{"formula": "Ba1 I1 Te1", "sg": "Immm, no. 71", "case": "(010)-oriented surface, 9.7 Å slab", "xc": "r2SCAN+D4+SOC", "remark": "doubtful: it includes the strain energy of another functional's geometry", "surface energy [J/m²]": 0.19}
{"formula": "Ca1 Mn1 Sb2", "sg": "P4/nmm, no. 129", "case": "(101)-oriented surface, 4.0 Å slab", "xc": "HSE", "remark": "not the ground state; doubtful", "work function [eV]": 3.89}
{"formula": "Mg3 Pd4 Y1", "sg": "P4/mmm, no. 123", "xc": "r²SCAN", "density of states within about 0.4 eV of the Fermi level [states/eV per atom]": 0.371}
{"formula": "tetragonal Ba122", "case": "point defect Ca(Ba), 1 of 5 replaced", "xc": "r²SCAN", "density of states within about 0.4 eV of the Fermi level [states/eV per atom]": 0.751}
{"formula": "Bi5 Hf1 La3", "sg": "P6_3/mcm, no. 193", "case": "point defect Ta(Hf), 1 of 4 replaced", "xc": "r2SCAN+SOC", "density of states within about 0.4 eV of the Fermi level [states/eV per atom]": 0.302}
{"formula": "Ni4 P2 Zr1", "sg": "P4_2/mnm, no. 136", "xc": "r2SCAN+rVV10", "density of states within about 0.4 eV of the Fermi level [states/eV per atom]": 0.673}
{"formula": "zircon-type hafnium silicate", "case": "point defect Au(Hf), 1 of 8 replaced", "xc": "GGA-PBEsol", "substitution energy [eV]": 14.16}
{"formula": "Se4 W1 Zn1", "sg": "Pnc2, no. 30", "xc": "AM05", "remark": "doubtful: it includes the strain energy of another functional's geometry", "formation energy [eV per atom]": -0.15}